DFT results

Crystal	Symmetry	System	Theory	Remark	Result
InB4P2As3	Imm2	-	DFT (PBEsol)	-	DOS near E_F (about ±0.2 eV) 0.140 states/eV per atom
Sc2OS2	P4/nmm	ε_biax = +3.6% in the (001) plane	DFT-LDA	-	DOS near E_F (about ±0.2 eV) 0.227 states/eV per atom; strain energy E_s 27.27 meV per atom; average in-plane stress (σ_xx + σ_yy)/2 (tensile > 0) 7.316 GPa
In5NAs2Sb2	R3m	-	hybrid DFT (HSE06)	-	DOS near E_F (about ±0.2 eV) 0.113 states/eV per atom
MoV2Ge2	P4/mbm	ε_biax = -1% in the (110) plane	DFT (r2SCAN)	-	DOS near E_F (about ±0.2 eV) 0.800 states/eV per atom; strain energy E_s 2.968 meV per atom; average in-plane stress (σ_xx + σ_yy)/2 (tensile > 0) -3.274 GPa
MoP2	C2/m	-2.4% uniaxial strain along [001]	DFT (PBEsol)	-	DOS near E_F (about ±0.2 eV) 0.264 states/eV per atom; strain energy E_s 8.379 meV per atom; axial stress under uniaxial loading (tensile positive) -7.546 GPa
SnAu2P2	P-3m1	-	AM05	-	DOS near E_F (about ±0.2 eV) 0.462 states/eV per atom
alpha-NiS	P63/mmc	biaxially strained by -2.25% in the (0001) plane, cell otherwise fixed	DFT (r2SCAN)	-	DOS near E_F (about ±0.2 eV) 0.611 states/eV per atom; average in-plane stress (σ_xx + σ_yy)/2 (tensile > 0) -8.451 GPa
Ti3S4SeTe	P3m1	at 4 GPa	DFT-LDA	-	DOS near E_F (about ±0.2 eV) 0.343 states/eV per atom
L12 Pd3Ti	-	-	HISS	-	DOS near E_F (about ±0.2 eV) 0.296 states/eV per atom; average Fermi velocity 3.288 10⁵ m/s; Voigt–Reuss–Hill shear modulus 89.44 GPa; VRH Young's modulus 234.0 GPa; C11 286.0 GPa; C12 162.2 GPa
Cr2V5Mn	I4/mmm	in the unit cell of TiV5Cr2	DFT-LDA	-	DOS near E_F (about ±0.2 eV) 1.174 states/eV per atom; largest local magnetic moment (spin contribution) 0.000 Bohr magnetons
Zn2Mg2CaSrGe4	C222	+2% strain applied along the [001] axis	MS-B86bl	-	DOS near E_F (about ±0.2 eV) 0.290 states/eV per atom
CuCo3Ti2	R-3m	-	LAK	-	DOS near E_F (about ±0.2 eV) 1.099 states/eV per atom; spin polarization near the Fermi level 39.94 %; largest local magnetic moment (spin contribution) 1.733 Bohr magnetons
PbFe3	P63/mmc	in the unit cell of Fe3Sn	DFT (PBEsol)	-	DOS near E_F (about ±0.2 eV) 0.611 states/eV per atom; spin polarization near the Fermi level 6.51 %; largest local magnetic moment (spin contribution) 2.217 Bohr magnetons
Pd8Hf	I4/mmm	-	vdW-DF-C09	-	DOS near E_F (about ±0.2 eV) 0.911 states/eV per atom
NbFeF6	Fm-3m	at 4.5 GPa	DFT (r2SCAN)	doubtful: the run may have ended in a false, metastable or unconverged electronic or spin state	DOS near E_F (about ±0.2 eV) 0.548 states/eV per atom; spin polarization near the Fermi level -100 %
Co3Sc4	R-3m	in the unit cell of Sc4Ir3	DFT (PBEsol)	-	DOS near E_F (about ±0.2 eV) 0.699 states/eV per atom; Voigt–Reuss–Hill shear modulus 29.79 GPa; VRH Young's modulus 77.08 GPa; C11 105.1 GPa; C12 40.02 GPa; C13 49.20 GPa